Computed values

PdBaAs2 [Cmcm], r2SCAN structure, axes c < a < b | LAK + Boltzmann transport with a constant relaxation time (remark: the same calculation in r2SCAN missed its lab check on Hall coefficients for a constant mean free path; may not be converged; so anisotropic that a polycrystal's value can lie far from the mean) | ordinary low-field Hall coefficient R_H for B ∥ a at 295 K (negative for electrons): -5.37 ×10⁻¹⁰ m³/C | normal Hall coefficient at 295 K (low field along b, negative for n-type conduction): 1.25 ×10⁻¹⁰ m³/C | ordinary weak-field Hall coefficient at 295 K with the field along the c axis (negative for electron-like carriers): 7.12 ×10⁻¹⁰ m³/C | low-field ordinary Hall constant at 295 K, averaged over field directions (positive if hole-like): 1.00 ×10⁻¹⁰ m³/C
beta-NiAs2, r2SCAN structure, axes c < a < b | LAK + Boltzmann transport with a constant relaxation time (remark: the same calculation in r2SCAN missed its lab check on Hall coefficients for a constant mean free path; the mean Hall coefficient's sign depends on the scattering that is assumed) | ordinary low-field Hall coefficient R_H for B ∥ a at 295 K (negative for electrons): 3.82 ×10⁻¹⁰ m³/C | normal Hall coefficient at 295 K (low field along b, negative for n-type conduction): 2.08 ×10⁻¹⁰ m³/C | ordinary weak-field Hall coefficient at 295 K with the field along the c axis (negative for electron-like carriers): -3.48 ×10⁻¹⁰ m³/C | low-field ordinary Hall constant at 295 K, averaged over field directions (positive if hole-like): 0.807 ×10⁻¹⁰ m³/C
PdIrB [Fdd2], r2SCAN structure, axes c < a < b | HSE06 + Boltzmann transport with a constant relaxation time (remark: the same calculation in r2SCAN missed its lab check on Hall coefficients for a constant mean free path) | ordinary low-field Hall coefficient R_H for B ∥ a at 295 K (negative for electrons): -5.84 ×10⁻¹⁰ m³/C | normal Hall coefficient at 295 K (low field along b, negative for n-type conduction): 0.120 ×10⁻¹⁰ m³/C | ordinary weak-field Hall coefficient at 295 K with the field along the c axis (negative for electron-like carriers): 2.17 ×10⁻¹⁰ m³/C | low-field ordinary Hall constant at 295 K, averaged over field directions (positive if hole-like): -1.18 ×10⁻¹⁰ m³/C
B2 PdCa, r2SCAN structure | PBEsol + Boltzmann transport with a constant relaxation time (remark: the same calculation in r2SCAN missed its lab check on Hall coefficients for a constant mean free path) | ordinary Hall coefficient for ω_cτ ≪ 1 at 295 K (R_H < 0 for electrons): -4.22 ×10⁻¹⁰ m³/C
SrGa2 [P6/mmm], r2SCAN structure | r2SCAN + Boltzmann transport with a constant mean free path (remark: this method missed its lab check; the mean Hall coefficient's sign depends on the scattering that is assumed; the bands' parts of the mean Hall coefficient nearly cancel, so unequal scattering could change even its sign; so anisotropic that a polycrystal's value can lie far from the mean) | ordinary low-field Hall coefficient R_H for B ∥ a at 295 K (negative for electrons): -5.16 ×10⁻¹⁰ m³/C | ordinary weak-field Hall coefficient at 295 K with the field along the c axis (negative for electron-like carriers): 10.5 ×10⁻¹⁰ m³/C | low-field ordinary Hall constant at 295 K, averaged over field directions (positive if hole-like): 0.064 ×10⁻¹⁰ m³/C
GaZr2 [I4/mcm], r2SCAN structure | HSE06 + Boltzmann transport with a constant mean free path (remark: the same calculation in r2SCAN missed its lab check) | ordinary low-field Hall coefficient R_H for B ∥ a at 295 K (negative for electrons): 0.557 ×10⁻¹⁰ m³/C | ordinary weak-field Hall coefficient at 295 K with the field along the c axis (negative for electron-like carriers): 4.41 ×10⁻¹⁰ m³/C | low-field ordinary Hall constant at 295 K, averaged over field directions (positive if hole-like): 1.84 ×10⁻¹⁰ m³/C
CuMg4La [P-62m], r2SCAN structure | r2SCAN with spin–orbit coupling + Boltzmann transport with a constant mean free path (remark: the same calculation in r2SCAN missed its lab check; so anisotropic that a polycrystal's value can lie far from the mean) | ordinary low-field Hall coefficient R_H for B ∥ a at 295 K (negative for electrons): 1.54 ×10⁻¹⁰ m³/C | ordinary weak-field Hall coefficient at 295 K with the field along the c axis (negative for electron-like carriers): 8.33 ×10⁻¹⁰ m³/C | low-field ordinary Hall constant at 295 K, averaged over field directions (positive if hole-like): 3.80 ×10⁻¹⁰ m³/C
Cd4Pt2Sr [P4_2/mnm], r2SCAN structure | PBEsol + Boltzmann transport with a constant mean free path (remark: the same calculation in r2SCAN missed its lab check; a component's sign depends on the scattering that is assumed) | ordinary low-field Hall coefficient R_H for B ∥ a at 295 K (negative for electrons): 0.610 ×10⁻¹⁰ m³/C | ordinary weak-field Hall coefficient at 295 K with the field along the c axis (negative for electron-like carriers): -0.381 ×10⁻¹⁰ m³/C | low-field ordinary Hall constant at 295 K, averaged over field directions (positive if hole-like): 0.279 ×10⁻¹⁰ m³/C